Simulation summary

Compound; Space group; Method; Birefringence; Refractive index
orthorhombic CsRa2LuS4; Cmmm; r2SCAN, of the electrons alone; 0.031; 2.135